1. CH3C(C)CH2(ads) → CH3C(C)CH(ads) + H(ads) on the Ru(10-11) surface: optB88-vdW//rev-vdW-DF2 (remark: not checked against measurements) reaction energy (each species adsorbed separately) -0.37 eV
2. polar Pca2₁ phase of Hf0.5Zr0.5O2 with 6.25 cat.% Gd and F on 3.12% of anion sites, stress-free, one quasi-random Hf15Zr15Gd2O62F2 cell: DFT (PBEsol) (remark: not checked against measurements) mean optical permittivity 5.21
3. pair of identically oriented InSe monolayers stacked as AbbA BccB, sites lettered from the bottom, anions in capitals, doped by two symmetric gates, carriers at 300 K, atoms held fixed, steps are vacuum above minus below, each extrapolated to the plane midway between the outermost atoms: rev-vdW-DF2 with spin-orbit coupling (remark: the same calculation in r2SCAN+rVV10 missed its lab check) electrostatic potential step with 3×10¹³ electrons per cm² -18.0 mV
4. gas-phase ligand-exchange reaction MoF5 + AlH3 → MoHF4 + AlH2F: PW6B95-D3(BJ)//ωB97X-D3(BJ) (remark: not checked against measurements) reaction enthalpy at 298 K -99.1 kJ/mol
5. the gas-phase ion-pair formation e⁻ + COBr → CBr⁺ + O⁻ + e⁻: PBE0-D3(BJ)//ωB97X-D3(BJ) (remark: not checked against measurements) thermochemical threshold energy at 0 K 15.13 eV
6. NiAl(110) (clean surface), tetrakis(dimethylamido)hafnium adsorbed, 0.92 nm² cell: rev-vdW-DF2//r²SCAN+rVV10 (remark: not checked against measurements; crowded by its periodic images) molecular adsorption energy (negative if bound) -2.14 eV
7. gas-phase EI fragmentation pathway CdF2 + e⁻ → CdF + F⁺ + 2e⁻: ωB97M-V//ωB97X-D3(BJ) (remark: not checked against measurements) thermochemical threshold energy at 0 K 21.92 eV
8. the transition state of the gas-phase protolysis TaCl5 + HN(CH3)2 → Ta(N(CH3)2)Cl4 + HCl, singlet path: ωB97X-D3(BJ) H-Cl distance (forming bond) 1.38 Å, H-Cl Mayer bond order (forming bond) 0.75
9. a-Ga-Zn-O (cation ratio Ga:Zn = 1:2), Zn atom (neighbours O at 1.91, 1.93 and 2.03 Å; H at 1.60 Å; nearest metal Zn at 2.61 Å; 1.6 Å from the defect) at interstitial H (charge -1; as H on metal; nearest metals Zn at 1.6 Å, Zn at 1.6 Å, Zn at 2.6 Å, Zn at 2.8 Å and Zn at 3.5 Å): DFT (r2SCAN) (remark: not checked against measurements; a learned potential made the glass; usually not the lowest form at this charge; includes a lasting rearrangement of the glass; without the cell's charged background, about 0.2 eV higher per unit of positive charge; with the core hole its sign may differ) initial-state Zn 1s binding-energy shift (relative to its element's mean in the defect-free film) 0.47 eV, initial-state Zn 1s binding-energy shift (relative to the same atom without the defect) 0.25 eV
10. single Nb atom on freestanding 1H-phase MoS2 monolayer with two S vacancies on opposite faces at nearest sites: r²SCAN+rVV10 (remark: this method missed its lab check) binding energy (at its deepest site, against the free atom, positive if bound) 5.45 eV, energy relative to the free atom (at the transition state for passing through) -1.87 eV, energy relative to bulk Nb (at its deepest site) 1.31 eV, energy relative to bulk Nb (at the transition state for passing through) 4.89 eV, energy relative to an adatom on the pristine sheet (at its deepest site) -2.79 eV, energy relative to an adatom on the pristine sheet (at the transition state for passing through) 0.79 eV
11. gas-phase ion-pair formation e⁻ + GaMe(SMe) → GaMe⁺ + SMe⁻ + e⁻: CCSD(T)//ωB97X-D3(BJ) (remark: not checked against measurements) thermochemical threshold energy at 0 K 7.87 eV
12. polar o-Hf0.5Zr0.5O2 co-doped on the cation sublattice with In (12.5%) and Nb (12.5%), stress-free, one quasi-random Hf12Zr12In4Nb4O64 cell, single domain, axis 1 the long one and 3 along the polarization as counted from fluorite: DFT (r2SCAN) (remark: not checked against measurements) elastic constant C11 279 GPa, elastic constant C22 371 GPa, elastic constant C33 366 GPa, elastic constant C23 121 GPa, elastic constant C13 74 GPa, elastic constant C12 107 GPa
13. Si(100)-(2×1), with one F on each dimer atom, etch step (*Si)2(*SiF)GeF → the surface without it + GeF2(g) (GeF2 leaving, with its neighbour's F; Ge in place of the reacting Si atom), 1.18 nm² cell: HSE06-D3(BJ)//r²SCAN+rVV10 (remark: r2SCAN+rVV10 missed its lab check on desorption; for the first to leave a perfect terrace) reaction energy (to the separated products) 4.92 eV, desorption energy of the gaseous product 0.81 eV
14. gas-phase dissociation CoCp2⁻ → CoCp + Cp⁻: ωB97M-V//ωB97X-D3(BJ) (remark: not checked against measurements) dissociation energy at 0 K 2.57 eV
15. the aqueous cleavage of the Si-C bond of Si(CH3)2(OH)-CH3 (a cluster model of a low-k organosilicate) by water, 3 further explicit waters, in pure water, dissociative path: LC-ωPBE-D3(BJ)/SMD//B3LYP-D4 (remark: this method missed its lab check; the change with temperature is unreliable) log10 of the Eyring rate per bond in s⁻¹ (80 °C, in pure water) -18.7, log10 of the Eyring rate per bond in s⁻¹ (160 °C, in pure water) -14.5
16. clean W(110) surface, tricarbonyl(trimethylenemethane)ruthenium adsorbed on a full inhibitor layer of acetylacetone (enol) (bound by Hacac → C5H7O2* + ½ H2; 2.7 per nm²), 1.48 nm² cell: optB88-vdW//r²SCAN+rVV10 (remark: not checked against measurements) molecular adsorption energy (negative if bound) -0.58 eV
17. HfO2 with the monoclinic P21/c structure, Yb acceptors on 12.5% of the cation sublattice, O-site vacancies (3.12%) providing charge compensation, stress-free, one quasi-random Hf28Yb4O62 cell: r²SCAN+rVV10 (remark: not checked against measurements; 4f levels left out) calculated band gap (counting any defect levels) 4.05 eV
18. O2(ads) on IrAl(110) with Al/Ir termination: detailed balance with unit sticking on optB88-vdW//rev-vdW-DF2 (remark: the same calculation in rev-vdW-DF2 missed its lab check on binding energies; some starts fell apart, so it may be short-lived) log10 of the desorption rate constant in s⁻¹ (200 °C) 2.3, log10 of the desorption rate constant in s⁻¹ (300 °C) 4.8, log10 of the desorption rate constant in s⁻¹ (400 °C) 6.4
19. gaseous InMe2(NEtMe), name: (ethylmethylamido)dimethylindium: PBE0-D3(BJ)//ωB97X-D3(BJ) (remark: not checked against measurements) vertical ionization energy 7.25 eV, adiabatic ionization energy 6.71 eV, adiabatic electron affinity 0.34 eV, anion vertical detachment energy 1.07 eV
20. clean NiSi(010) (Pnma setting, b the shortest axis), surface Ni atom (bonded to 4 Si, and to Cl of the adsorbate; 0.1 Å above the adsorbate-free surface's top heavy atom) beside reacted SiCl4 (split into Cl3Si (on Ni and Si) and Cl (on Si)), coverage 0.89 per nm²: r²SCAN ΔSCF on r²SCAN+rVV10 geometries (remark: its lab check passed, but had no case like this; the thin slab distorts; the surface is metastable, as it has a lower form; other products may be lower) core-level Ni 2p3/2 binding-energy shift (relative to the substrate's own line) -0.89 eV, initial-state part of the Ni 2p3/2 shift (relative to the substrate's own line) -0.88 eV, final-state (screening) part of the Ni 2p3/2 shift (relative to the substrate's own line) -0.01 eV
21. abstraction SiH2Cl2(g) + CH3(g) → SiHCl2(g) + CH4(g): PW6B95-D3(BJ)//ωB97X-D3(BJ) reaction enthalpy at 298 K -63.9 kJ/mol
22. polar orthorhombic (Pca21) Hf0.5Zr0.5O2 with Gd on 6.25% of the cation sites and compensating vacancies on 1.56% of the O sites, (001) film at +1% biaxial strain, one quasi-random Hf15Zr15Gd2O63 cell, uniform polarization reversal through the tetragonal structure: DFT (r2SCAN) (remark: not checked against measurements; the tetragonal structure is no minimum here, so the path may pass by others) energy of the reversed state relative to the start, with the dopants left in place 20.0 meV per formula unit, spontaneous polarization (half the charge switched along c) 43.1 μC/cm²
23. gas-phase dissociative electron attachment e⁻ + Rh(C5Me5)(CO)2 → Rh(CO)2 + C5Me5⁻: B2GP-PLYP-D3(BJ)//ωB97X-D3(BJ) (remark: not checked against measurements) thermochemical threshold energy at 0 K 2.87 eV
24. initially bare α-Al2O3(0001) with 7.3 × 10¹⁴ O atoms/cm² each replaced by 2 Cl, 1.37 nm² cell: r²SCAN+rVV10 (remark: a rebuilt layer, which a real surface needn't reach) mean Bader charge before the modification (surface Al bonded to 1 Cl of the added atoms) 2.60 e, mean Bader charge after the modification (surface Al bonded to 1 Cl of the added atoms) 2.58 e, mean length of the intact back bonds to O before the modification (surface Al bonded to 1 Cl of the added atoms) 1.901 Å, mean length of the intact back bonds to O after the modification (surface Al bonded to 1 Cl of the added atoms) 1.875 Å